Formula & Space group & Case & Method & Remark & Result \\
\hline
HgCd$_{2}$MgS$_{4}$ & I-42m, No. 121 & uniaxial strain ∥ [100]: -0.8% & HSE06 & - & volume per atom 25 A^3/atom \\
Ca2NbN3 & C2/c & -3% biaxial strain in the (010) plane, other dimensions held & SevenNet-l3i5+D3(BJ) (machine-learned potential) & - & ΔE vs. the undeformed cell 18.74 meV atom⁻¹; mean in-plane normal stress in the tension-positive convention -6.940 GPa \\
NbWZrC$_{3}$ & P3m1, No. 156 & - & MACE-MPA-0 (machine-learned potential) & - & volume per atom 12 A^3/atom \\
Ni6PtGe4 & P3m1 & +3% shear strain between [11-20] and [0001] & r²SCAN & - & average nearest-neighbour interatomic distance 2.367 Å; min. Ni–1NN distance 2.268 Å; longest center-to-vertex distance in the Ni coordination polyhedron 3.201 Å \\
Sn$_{2}$AgCa & P4/nmm, No. 129 & fixed CaAgBi$_{2}$ cell & HSE06 & - & bulk modulus B 29 GPa \\
Al$_{3}$Ag$_{4}$MgCa$_{2}$ & P-4m2, No. 115 & - & MACE-MPA-0 (machine-learned potential) & - & polycrystalline shear modulus in the Voigt-Reuss-Hill approximation 15.26 GPa; E$_{Hill}$ 41.87 GPa; C$_{11}$ 68.22 GPa; C$_{12}$ 40.54 GPa; C$_{13}$ 51.39 GPa; C$_{33}$ 70.07 GPa \\
GaAlSc$_{5}$N$_{7}$ & R3m, No. 160 & -1% biaxial strain parallel to (0001) & HSE06 & - & calculated bandgap 1.2 eV \\
CuEuSF & P4/nmm, No. 129 & uniaxial strain ∥ [001]: +2% & HSE06 & - & net spin moment 1.8 μ_B/atom \\
MnCo2In & Fm-3m & - & MACE-MPA-0 (machine-learned potential) & - & polycrystalline shear modulus in the Voigt-Reuss-Hill approximation 65.67 GPa; E$_{Hill}$ 170.8 GPa; C$_{11}$ 181.0 GPa; C$_{12}$ 124.0 GPa; C$_{44}$ 113.6 GPa; isotropic Poisson ratio (VRH) 0.301 \\
Cs3RuO4 & I4/mmm & - & PBEsol & - & electronic DOS in a window of about ±0.2 eV centered on the Fermi energy 0.649 states/eV per atom; degree of spin polarisation around E$_{F}$ 98.66 %; largest single-site spin moment (m$_{max}$) 0.585 μ_B \\
C$_{20}$H$_{10}$N$_{2}$ & P-1, No. 2 & at 6 gigapascals & HSE06+D3(BJ) & - & m$_{e}$* 1.83 m_e \\
Ga$_{5}$N$_{4}$P & I-4m2, No. 119 & - & MACE-MPA-0 (machine-learned potential) & without LO-TO splitting & ω$_{max}$(Γ) 602 1/cm \\
cubic GeTiO$_{3}$ & - & - & TM & - & strong-absorption onset (α = 10 μm⁻¹) 2.821 eV; optical reflectivity at a wavelength of 589 nm 32.38 %; RI at 589 nm 3.640; optical constant k at λ = 589 nm 0.049; RI at 193 nm 1.365; optical constant k at λ = 193 nm 2.238 \\
SnNb$_{7}$ & I4/mmm, No. 139 & - & LDA & - & electronic DOS in a window of about ±0.2 eV centered on the Fermi energy 1.213 states/eV per atom \\
BiSbTe$_{3}$ & - & nanosheet, uniaxial strain of +1% parallel to the shortest primitive vector & PBEsol & - & electron affinity (EA) 4.4 eV \\
Sn$_{3}$Co$_{8}$Cu$_{4}$Si & R-3m, No. 166 & at 4 gigapascals & vdW-DF2 & - & degree of spin polarisation around E$_{F}$ -2.19 %; largest single-site spin moment (m$_{max}$) 0.130 μ_B \\
Sn2BiScSe2S3 & Cm & - & r²SCAN & - & m$_{e}$* 0.23 m_e \\
AgNiAs & F-43m, No. 216 & - & optB88-vdW & - & electronic DOS in a window of about ±0.2 eV centered on the Fermi energy 0.690 states/eV per atom; average band velocity magnitude at E$_{F}$ 5.238 10⁵ m/s; polycrystalline shear modulus in the Voigt-Reuss-Hill approximation 5.69 GPa; E$_{Hill}$ 16.76 GPa; C$_{11}$ 134.6 GPa; C$_{12}$ 88.66 GPa \\
C$_{6}$H$_{6}$Cl$_{6}$FeO$_{9}$Ru$_{2}$ & P-1, No. 2 & at 0.5 gigapascals & r²SCAN & - & net spin moment 0.1 μ_B/atom \\
Al8PAs4Sb3 & R3m & on the lattice of Ga8PAs4Sb3 & HSE06 & - & calculated bandgap 1.1 eV \\
GeC$_{2}$N$_{2}$Se$_{2}$ & P-1, No. 2 & - & r²SCAN+rVV10 & - & hole effective mass m$_{h}$* harmonically averaged over directions 0.748 m_e \\
Nb$_{2}$Ta$_{3}$V$_{2}$C$_{7}$ & R3m, No. 160 & - & r²SCAN & - & formation energy -0.7 eV per atom \\
Hg$_{5}$Be$_{3}$S$_{7}$Se & P3m1, No. 156 & - & B3LYP & - & calculated bandgap 0.5 eV \\
CoTa & Pm-3m, No. 221 & (001) in-plane biaxial strain of -3%, no out-of-plane cell relaxation & LDA & not the ground state & net spin moment 0.0 μ_B/atom \\